Cr₁₀MoW (#2); DFT (PBEsol); formation energy per atom 0.1 eV atom⁻¹